La-Ru-Pt compound La$_5$Ru$_2$Pt in I4/mcm / r2SCAN / plasma frequency: 2.50 eV / RMS Fermi velocity: 3.05 ×10⁵ m/s / ρ·λ: 26.2 ×10⁻¹⁶ Ω m² / smallest principal plasma frequency: 2.31 eV / maximum plasma frequency: 2.84 eV / best-axis ρλ: 21.2 ×10⁻¹⁶ Ω m²
ScSi2 in C2/m / r2SCAN / plasma frequency: 2.62 eV / RMS Fermi velocity: 4.22 ×10⁵ m/s / ρ·λ: 33.3 ×10⁻¹⁶ Ω m² / smallest principal plasma frequency: 2.41 eV / maximum plasma frequency: 2.93 eV / best-axis ρλ: 26.8 ×10⁻¹⁶ Ω m²
Pd-In compound Pd$_{13}$In$_2$ in P$\bar{1}$ / r2SCAN / plasma frequency: 3.66 eV / RMS Fermi velocity: 2.50 ×10⁵ m/s / ρ·λ: 12.0 ×10⁻¹⁶ Ω m² / smallest principal plasma frequency: 3.35 eV / maximum plasma frequency: 3.97 eV / best-axis ρλ: 10.2 ×10⁻¹⁶ Ω m²
Ba-Sr-Ca-Cu compound BaSr$_2$CaCu in P4/mmm / r2SCAN / plasma frequency: 2.60 eV / RMS Fermi velocity: 3.61 ×10⁵ m/s / ρ·λ: 29.8 ×10⁻¹⁶ Ω m² / smallest principal plasma frequency: 2.49 eV / maximum plasma frequency: 2.81 eV / best-axis ρλ: 27.1 ×10⁻¹⁶ Ω m²
Rh$_3$Sc$_3$Ge$_2$As in P$\bar{6}$2m / r2SCAN / plasma frequency: 3.60 eV / RMS Fermi velocity: 4.57 ×10⁵ m/s / ρ·λ: 19.3 ×10⁻¹⁶ Ω m² / smallest principal plasma frequency: 1.65 eV / maximum plasma frequency: 5.78 eV / best-axis ρλ: 7.95 ×10⁻¹⁶ Ω m²
Ti$_4$VN$_4$ (titanium vanadium nitride) in I4/m / r2SCAN / plasma frequency: 3.51 eV / RMS Fermi velocity: 3.71 ×10⁵ m/s / ρ·λ: 15.9 ×10⁻¹⁶ Ω m² / smallest principal plasma frequency: 3.50 eV / maximum plasma frequency: 3.51 eV / best-axis ρλ: 15.7 ×10⁻¹⁶ Ω m²
Ta2MnNi9 in P4/mmm / r2SCAN / plasma frequency: 2.03 eV / RMS Fermi velocity: 3.60 ×10⁵ m/s / ρ·λ: 54.7 ×10⁻¹⁶ Ω m² / smallest principal plasma frequency: 1.49 eV / maximum plasma frequency: 2.25 eV / best-axis ρλ: 43.1 ×10⁻¹⁶ Ω m²
Ba-Sr-Au compound Ba$_3$Sr$_2$Au$_4$ in C2/m / r2SCAN / plasma frequency: 2.55 eV / RMS Fermi velocity: 3.90 ×10⁵ m/s / ρ·λ: 31.7 ×10⁻¹⁶ Ω m² / smallest principal plasma frequency: 2.41 eV / maximum plasma frequency: 2.73 eV / best-axis ρλ: 29.0 ×10⁻¹⁶ Ω m²